Computed values

When a surface Al atom (bonded to 4 O; 3.0 Å below the adsorbate-free surface's top heavy atom) beside the adsorbed product of the step O-H* + InMe3 → O-InMe2* + CH4 on amorphous Al2O3 with 7.2 OH per nm² (coverage 0.90 per nm²) is calculated with PBEsol ΔSCF on r²SCAN+rVV10 geometries (remark: its lab check passed, but had no case like this; one small patch, and a learned potential made the glass; the surface is metastable, as it has a lower form; its calibration, in a metal, may not carry over; the product may have lower forms), the Al 2p3/2 BE (vs. E_vac of the adsorbate-free surface, one-point calibration to experiment) is 79.40 eV.

When a surface Al atom (bonded to 3 N and F; 1.8 Å below the adsorbate-free surface's top heavy atom) beside intact adsorbed AlMe2Cl on AlN(0001) with 3/4 ML of F (1 ML = one per top-layer Al atom) (coverage 1.00 per nm²) is calculated with r²SCAN ΔSCF on r²SCAN+rVV10 geometries (remark: its lab check passed, but had no case like this; the slab has an unscreened polarization field; the slab's own field lowers the top's lines by roughly 0.55 eV against the substrate's; its calibration, in a metal, may not carry over; at best metastable, as a reacted form is lower; a bond of the surface opens), the Al 2p3/2 BE (vs. E_vac of the adsorbate-free surface, one-point calibration to experiment) is 80.92 eV.

When an Al atom (in C3H7AlO; bonded to O, and to 3 O of the surface) of the adsorbed product of the step O-H* + O-AlMe(OiPr)* → (O)2Al(OiPr)* + CH4 (earlier: AlMe2(OiPr) monomer binds at O-H and loses Me as CH4) on hydroxylated hexagonal La2O3(0001) with a surface OH concentration of 10.0 × 10¹⁴ cm⁻² (coverage 0.83 per nm²) is calculated with PBEsol ΔSCF on r²SCAN+rVV10 geometries (remark: its lab check passed, but had no case like this; one of several forms of this termination; the surface is metastable, as it has a lower form; its calibration, in a metal, may not carry over; the product may have lower forms; a little less sure, as it converged slowly), the Al 2p3/2 BE (vs. E_vac of the adsorbate-free surface, one-point calibration to experiment) is 76.46 eV.

When a surface Al atom (bonded to 6 Ni and 2 Al, and to O of the adsorbate; 0.2 Å above the adsorbate-free surface's top heavy atom) beside intact adsorbed WOCl4 on pristine NiAl (110) facet (coverage 1.08 per nm²) is calculated with RPBE ΔSCF on r²SCAN+rVV10 geometries (remark: its lab check passed, but had no case like this; partly dissociated, with a bond stretched by over 18%; its calibration, in a metal, may not carry over), the binding energy of the Al 2p3/2 photoemission line (zero at the Fermi level, calibrated using one measured line) is 72.91 eV.

We ran PBEsol ΔSCF on r²SCAN+rVV10 geometries on a surface Al atom (bonded to 6 Al, and to Cl and W of the adsorbate; 0.3 Å above the adsorbate-free surface's top heavy atom) beside the adsorbed product of the step WCl5 → WCl4* + Cl* on bare Al(111) slab (coverage 0.91 per nm²) (remark: its lab check passed, but had no case like this; the product may have lower forms) and found that its binding energy of the Al 2p3/2 photoemission line (zero at the Fermi level, calibrated using one measured line) is 73.18 eV and its Al 2p3/2 core-level shift with respect to the substrate line is 0.54 eV.

We ran r²SCAN ΔSCF on r²SCAN+rVV10 geometries on an Al atom (bonded to 9 Cu of the surface) of the adsorbed product of the step AlMe* → Al* + Me* (earlier: AlMe3 monomer dissociates at its bond to Me, then the fragment gives Me to the face) on bare Cu(111) slab (coverage 1.14 per nm²) (remark: its lab check passed, but had no case like this; its calibration, in a metal, may not carry over; the product may have lower forms) and found that its binding energy of the Al 2p3/2 photoemission line (zero at the Fermi level, calibrated using one measured line) is 72.34 eV.

When an Al atom (in C3H7AlO; bonded to O, and to 3 O of the surface) of the adsorbed product of the step O-H* + O-AlMe(OiPr)* → (O)2Al(OiPr)* + CH4 (earlier: AlMe2(OiPr) monomer binds at O-H and loses Me as CH4) on OH-terminated amorphous InGaZnO4 (6.9 OH nm⁻²) (coverage 0.86 per nm²) is calculated with PBEsol ΔSCF on r²SCAN+rVV10 geometries (remark: its lab check passed, but had no case like this; one small patch, and a learned potential made the glass; the surface is metastable, as it has a lower form; its calibration, in a metal, may not carry over; the product may have lower forms), the Al 2p3/2 BE (vs. E_vac of the adsorbate-free surface, one-point calibration to experiment) is 78.79 eV.

We ran HSE06 ΔSCF on r²SCAN+rVV10 geometries on an Al atom (in CH4Al; bonded to H and C, and to 2 O of the surface) of the adsorbed product of the step O-AlMe(OiPr)* → O-AlHMe* + Me2C=O (earlier: AlMe2(OiPr) monomer binds at O-H and loses Me as CH4) on silanol-terminated SiO2 (α-cristobalite, (101) face) with 4.9 single ≡Si–OH sites per nm² (coverage 0.61 per nm²) (remark: its lab check passed, but had no case like this; its calibration, in a metal, may not carry over; the product may have lower forms) and found that its Al 2p3/2 BE (vs. E_vac of the adsorbate-free surface, one-point calibration to experiment) is 79.30 eV.

We ran PBEsol ΔSCF on r²SCAN+rVV10 geometries on a surface Al atom (bonded to 6 Ru and 2 Al, and to C and Pt of the adsorbate; 0.2 Å above the adsorbate-free surface's top heavy atom) beside intact adsorbed Pt(MeCp)Me3 on bare RuAl(110) (coverage 1.00 per nm²) (remark: its lab check passed, but had no case like this; partly dissociated, with a bond stretched by over 18%; its calibration, in a metal, may not carry over; at best metastable, as a reacted form is lower) and found that its binding energy of the Al 2p3/2 photoemission line (zero at the Fermi level, calibrated using one measured line) is 72.50 eV.

When an Al atom (bonded to O and 2 C, and to O of the surface) of intact adsorbed AlMe2(OiPr) on β-Si3N4(0001) surface with 6.0 OH and 6.0 NH groups per nm² (coverage 0.67 per nm²) is calculated with PBEsol ΔSCF on r²SCAN+rVV10 geometries (remark: its lab check passed, but had no case like this; the surface is metastable, as it has a lower form; its calibration, in a metal, may not carry over), the Al 2p3/2 BE (vs. E_vac of the adsorbate-free surface, one-point calibration to experiment) is 78.48 eV.

We ran HSE06 ΔSCF on r²SCAN+rVV10 geometries on an Al atom (bonded to C and 2 Cl, and to 2 O of the surface) of intact adsorbed AlMeCl2 on hydroxylated monoclinic HfO2(-111), with 2.3 terminal OH and 2.3 bridging OH per nm² (coverage 0.76 per nm²) (remark: its lab check passed, but had no case like this; its calibration, in a metal, may not carry over; a bond of the surface opens) and found that its Al 2p3/2 BE (vs. E_vac of the adsorbate-free surface, one-point calibration to experiment) is 79.00 eV.

We ran HSE06 ΔSCF on r²SCAN+rVV10 geometries on an Al atom (bonded to 3 Cl, and to F of the surface) of intact adsorbed AlCl3 on F-covered Si(100)-p(2×1) with all dimers doubly occupied (one F per dimer Si) (coverage 0.85 per nm²) (remark: its lab check passed, but had no case like this; its calibration, in a metal, may not carry over; at best metastable, as a reacted form is lower) and found that its Al 2p3/2 BE (vs. E_vac of the adsorbate-free surface, one-point calibration to experiment) is 81.38 eV.